Calculated properties

Within r2SCAN (on a learned potential's structures, which DFT didn't relax again where its forces were small, with any size correction from that potential's own relaxations), PbSb2O6-type strontium metaantimonate (ion: Cu, by: interstitial, directions: 1) is found to have a migration energy of interstitial copper of 0.38 eV.

GaAs, doped with 10^17.2 cm⁻³ Zn, grown at 900 °C with anion share 0.3 was studied in VASP (PBEsol with hybrid band edges) (remark: in holes, at the solubility limit), where its log₁₀(doping limit/cm⁻³) equals 19.80.

F on Si(111) at +1% strain was studied in DFT-PBEsol (remark: counted from the hydrogen-terminated face), where its change in surface stress (Δf) equals -0.384 N/m.

TiC/HfO2 (1.8 nm)/SiO2 (0.7 nm) with 1 N in the oxygen plane and 4 Hf in the contact plane was studied in drift-diffusion with the PBEsol barrier (HSE06 oxide band edges), where its transistor threshold voltage VTH equals -0.377 V and its channel charge per unit area equals 17.7 10¹²/cm².

Within hybrid DFT (HSE06), trigonal lithium hexafluoroplumbate (Li2PbF6) in P-31m is found to have a computed smallest direct gap of 5.50 eV.

TiP2O7 in P21 was studied in hybrid DFT (HSE06), where its computed band-gap energy equals 4.7 eV.

Within scattering in proportion to the density of states in r2SCAN, rhombohedral Cl6 Cu1 K2 Rh1 in R-3 (temperature: 600, doping: 20) is found to have a thermopower at 600 K for electron doping of 10²⁰ cm⁻³ in the DOS scattering model of -206 μV K⁻¹ and a thermopower at p = 10²⁰ cm⁻³ and T = 600 K with a scattering rate proportional to the density of states of 325 μV K⁻¹.

Within TASK, monoclinic Ca3 Cd1 F10 Sr1 in Cm is found to have a computed TASK band gap indirectness (E_dir − Eg) of 0.04 eV.

Ra2PdAg in Amm2 was studied in DFT (r2SCAN), where its volumetric mass density equals 7.70 g/cc, its cohesive energy (E_coh) equals 2.81 eV atom⁻¹ and its total DOS at the Fermi energy equals 0.516 per eV per atom.

The (100) surface of BaAl2ThN4 in P21 was studied in r2SCAN+rVV10, where its IP equals 2.2 eV.

MgNi2Sb in Fm-3m was studied in DFT (r2SCAN), where its net spin moment equals 0.0 μB/atom.

Within our DFT code (r2SCAN), a crystal of GaAs grown at anion share 0.6 and a temperature of 600 °C, with beryllium doping of 10^18.8 per cm³ (remark: an upper limit) is found to have a log10 of the number of compensating elementary charges per cm³ of 12.

Within DFT (r2SCAN), the (10-12) surface of hexagonal Ac1 Ca1 Ni4 in P6/mmm is found to have a surface formation energy of 1.1 J m⁻².

Within DFT (LDA), KSbF6 in R-3 is found to have a net spin moment of 0.0 μB/atom.

Within r2SCAN hyperfine tensors, the NV⁻ center with one Ge atom at the cap site in diamond containing 3.55% ¹³C is found to have an average number of nuclear-spin memories per center of 1.41.

rhombohedral Br1 Cl3 Pb1 in R3m (spin-restricted) was studied in rev-vdW-DF2, where its heat of formation equals -0.6 eV atom⁻¹.

Within DFT (r2SCAN), the (100) surface of rock-salt TiN in Fm-3m is found to have an activation barrier Ea for dissociative adsorption of H2O(g) calculated with the r2SCAN functional of 0.00 eV, an activation barrier Ea for H2O(ads) dissociation calculated with the r2SCAN functional of 0.39 eV, a TS energy for H2O bond scission calculated with the r2SCAN meta-GGA of -0.17 eV, a ΔE_ads of undissociated H2O at the r²SCAN level of -0.56 eV and a H2O dissociated-state energy with the fragments next to each other (r2SCAN meta-GGA) of -0.44 eV.

The (111) surface of Ni2ZrSn in Fm-3m (no spin) was studied in DFT-PBE, where its surface formation energy equals 1.6 J m⁻².

hexagonal Be2 I1 Sc2 in P-6m2 was studied in DFT-PBE, where its V/N equals 19 Å³/atom.

Within r2SCAN+rVV10, against HSE06's band edges, interstitial H in ThCl4 in I41/amd is found to have a trap depth of the deepest defect level, relative to the nearest band edge of 2.30 eV, a donor level of interstitial hydrogen below the conduction-band minimum of 2.30 eV and an energy of the defect's acceptor level (E_VBM = 0) of 3.02 eV.

Within DFT-PBE, Rh3PbB in Pm-3m (compare: mixture) is found to have a PBE band gap of 0.00 eV.

Within DFT (r2SCAN), cubic Al1 Os2 Zr1 in Fm-3m is found to have a V/N of 16 Å³/atom.

Within hybrid DFT (HSE06), CaGeN2 in I-42d is found to have a computed smallest direct gap of 4.03 eV.

Within HSE (33% exact exchange) with PBEsol spin-orbit shift, CuI, doped with 10^15 cm⁻³ Zn, grown at 200 °C with anion share 0.85 is found to have an EA − EV of 0.150 eV.

Within VASP (PBEsol with hybrid band edges), Cu2O, doped with 10^15 cm⁻³ Sr, grown at 690 °C with anion share 0.8 is found to have a log10 of the number of compensating elementary charges per cm³ of 18.48.

threefold vacancy beside Sr in HfO2, 4 nm on 1 nm of SiO2 with a dipole of +0.2 V was studied in VASP (PBEsol, Makov-Payne), where its binding energy (BE) equals 1.79 eV, its common logarithm of the drift in threshold voltage in mV equals 1.51, its common logarithm of the gate leakage in amperes per square centimeter equals -2.70 and its log10 of the RTN magnitude in µV equals 3.19.

monoclinic Al1 O6 Sc1 Y2 in P2_1/c was studied in DFT (r2SCAN), where its net spin moment equals 0.0 μB/atom.

rhombohedral Ce1 La2 O4 S1 in R-3m was studied in PBEsol, Reuss's bound at 300 K, where its BR (300 K, PBEsol) equals 121 GPa.

spinel CdSc2Se4 was studied in HSE06+D3, where its V/N equals 25 Å³/atom.

Within r2SCAN+rVV10, BiCl3 in Pnma is found to have a net spin moment of 0.0 μB/atom.

Within DFT (r2SCAN), hexagonal Cd1 K1 P1 in P6_3/mmc is found to have a V/N of 28 Å³/atom.

chalcopyrite copper aluminum disulfide was studied in DFT (r2SCAN), where its ε∞ (r2SCAN) equals 5.92.